Calculated properties

isolated neutral Cr–Rh diatomic system, most stable electronic state found, E = 0 for the dissociated atoms; scalar-relativistic ωB97M-V (remark: not checked against measurements); potential energy of interaction with the atoms 0.25 Å apart 10992.0 eV; potential energy of interaction with the atoms 0.3 Å apart 7146.6 eV; potential energy of interaction with the atoms 0.35 Å apart 4787.1 eV; potential energy of interaction with the atoms 0.4 Å apart 3340.0 eV; potential energy of interaction with the atoms 0.45 Å apart 2394.3 eV; potential energy of interaction with the atoms 0.5 Å apart 1759.5 eV
isolated neutral H–Fe diatomic system, most stable electronic state found, E = 0 for the dissociated atoms; scalar-relativistic LDA (remark: not checked against measurements); potential energy of interaction with the atoms 1.2 Å apart -1.846 eV; potential energy of interaction with the atoms 1.3 Å apart -2.485 eV
isolated neutral Sc–Zr diatomic system, most stable electronic state found, E = 0 for the dissociated atoms; scalar-relativistic r2SCAN (remark: not checked against measurements; r2SCAN's free Zr atom has a configuration that isn't the lowest in CCSD(T)); potential energy of interaction with the atoms 1.5 Å apart 11.81 eV; potential energy of interaction with the atoms 1.6 Å apart 6.410 eV; potential energy of interaction with the atoms 1.8 Å apart 0.937 eV; potential energy of interaction with the atoms 2 Å apart -0.985 eV; potential energy of interaction with the atoms 2.2 Å apart -1.525 eV
isolated neutral N–In diatomic system, most stable electronic state found, E = 0 for the dissociated atoms; scalar-relativistic Hartree-Fock (remark: not checked against measurements); potential energy of interaction with the atoms 0.15 Å apart 11220.5 eV; potential energy of interaction with the atoms 0.2 Å apart 6551.3 eV; potential energy of interaction with the atoms 0.25 Å apart 4075.5 eV; potential energy of interaction with the atoms 0.3 Å apart 2667.1 eV; potential energy of interaction with the atoms 0.35 Å apart 1835.1 eV; potential energy of interaction with the atoms 0.4 Å apart 1317.3 eV
isolated neutral Si–Te diatomic system, most stable electronic state found, E = 0 for the dissociated atoms; scalar-relativistic PBE0 (remark: not checked against measurements); potential energy of interaction with the atoms 1.2 Å apart 55.49 eV; potential energy of interaction with the atoms 1.3 Å apart 37.03 eV; potential energy of interaction with the atoms 1.4 Å apart 23.85 eV; potential energy of interaction with the atoms 1.5 Å apart 14.37 eV; potential energy of interaction with the atoms 1.6 Å apart 7.641 eV; potential energy of interaction with the atoms 1.8 Å apart -0.206 eV
an isolated pair of neutral Mg and Sn atoms, lowest electronic state found, relative to the separate atoms; scalar-relativistic ωB97M-V (remark: not checked against measurements); potential energy of interaction with the atoms 1.8 Å apart 5.335 eV; potential energy of interaction with the atoms 2 Å apart 2.209 eV; potential energy of interaction with the atoms 2.2 Å apart 0.552 eV; potential energy of interaction with the atoms 2.4 Å apart -0.254 eV
isolated neutral Mg–Sr diatomic system, most stable electronic state found, E = 0 for the dissociated atoms; scalar-relativistic MP2 (remark: not checked against measurements); potential energy of interaction with the atoms 0.6 Å apart 550.1 eV; potential energy of interaction with the atoms 0.7 Å apart 326.0 eV; potential energy of interaction with the atoms 0.8 Å apart 207.0 eV; potential energy of interaction with the atoms 0.9 Å apart 140.0 eV; potential energy of interaction with the atoms 1 Å apart 98.97 eV; potential energy of interaction with the atoms 1.1 Å apart 71.05 eV
isolated neutral Fe–Os diatomic system, most stable electronic state found, E = 0 for the dissociated atoms; scalar-relativistic LDA (remark: not checked against measurements; lacks spin-orbit coupling, which matters here); potential energy of interaction with the atoms 1 Å apart 128.0 eV; potential energy of interaction with the atoms 1.1 Å apart 73.14 eV; potential energy of interaction with the atoms 1.2 Å apart 40.15 eV; potential energy of interaction with the atoms 1.3 Å apart 20.60 eV; potential energy of interaction with the atoms 1.4 Å apart 9.191 eV; potential energy of interaction with the atoms 1.5 Å apart 2.664 eV